DFT results

We ran HSE06 on r2SCAN geometries on an O atom (bonded to 1 In, 1 Ga and 2 Zn; 3.43 Å from the defect) at interstitial H (charge +1; as a hydroxyl; nearest metals Ga at 2.4 Å, Zn at 2.4 Å, Zn at 2.6 Å, Zn at 2.9 Å and Zn at 3.2 Å) in InGaZnO₄ quenched into the amorphous state at 270 K ps⁻¹ (remark: such values missed their lab check; a learned potential made the glass) and found that its ¹⁷O quadrupolar coupling constant C_Q is -2.11 MHz.
We ran ωB97X-D3(BJ) on gaseous IrH(SiHCl2)Cp(CO) and found that its dipole moment is 5.03 D.
We ran PBE0-D3(BJ)//ωB97X-D3(BJ) on the reactant complex of the gas-phase protolysis Cu(acac)2 + HCOOH → Cu(HCOO)(acac) + Hacac (doublet; Hacac: acetylacetone (enol), acac: acetylacetonate) (remark: not checked against measurements) and found that its relative enthalpy at 298 K (vs. separated reactants) is -50.8 kJ/mol.
We ran transition-state theory on r2SCAN+rVV10 on the reaction Et* + H* → C2H6 (ligand's removal by adsorbed hydrogen; following C2H6 → Et* + H*) on clean (0001) surface of Ru (1.01 nm² cell) (remark: not checked against measurements) and found that its log10[k(100 °C)/s⁻¹] is 0.7, its log10[k(200 °C)/s⁻¹] is 3.6, its log10[k(300 °C)/s⁻¹] is 5.4 and its log10[k(400 °C)/s⁻¹] is 6.7.
We ran HSE06 ΔSCF on r2SCAN+rVV10 geometries on a Hf atom (in C13H17Hf; bonded to 11 C, and to O of the surface) of the adsorbed product of the step O-H* + Hf(MeCp)2Me(OMe) → O-Hf(MeCp)2Me* + MeOH on hydroxylated (1̄11) face of monoclinic-phase HfO₂ bearing 2.3 terminal and 2.3 bridging OH groups per square nanometer (coverage 0.76 per nm²) (remark: its lab check passed, but had no case like this; the product may have lower forms; less sure for a transition metal in a compound) and found that its Hf 4f7/2 chemical shift referenced to the substrate's own Hf 4f7/2 line is -0.86 eV.
When a Si vacancy in zinc-blende SiGe (an ordered alloy, charge +1, spin 1/2, about C3v symmetry, nucleus: Si with 4 Ge at 2.40 to 2.41 Å, 6.11 Å from the atom with the most spin, mean of 3 alike) is calculated with HSE06 (remark: sensitive to the k-mesh), the site spin magnetisation (Voronoi-cell integration) is 0.017 electrons, the net s-electron spin within the atom's projector augmented-wave sphere is 0.001 electrons and the p-projected spin magnetization within the atom's PAW sphere is 0.006 electrons.
When H at the Sb position in cubic aluminum antimonide (charge -2, H relaxed off the site, like an interstitial beside a vacancy) is calculated with HSE06 (partly with r2SCAN force constants) + T-matrix (remark: not checked against measurements; the defect's scattering is probably a little low; a weak resonance can come from the cell's size; from a small supercell, whose images affect the defect strongly; rough, as an atom is too loosely held to be harmonic), the resonant frequency of phonon–defect scattering is 0.70 THz.
When oxygen vacancy in a metal-insulator-metal structure with amorphous SiO₂ and Pt(111) electrodes (1.7 Å from the electrode's outer plane at interface 2, at a site bonded to 2 Pt + 1 Si, 9.9×10¹³ per cm²) is calculated with HSE06 (remark: one site in one model; includes a wider rearrangement of the stack; run without spin; not checked against measurements), the E^f at E_F of the metal electrode, vs. O₂ molecules is 2.08 eV, the O scavenging energy, site to electrode interstitial (negative if favorable) is 2.76 eV and the O transfer energy from this site to the nearer interface (negative = favourable) is 0.95 eV.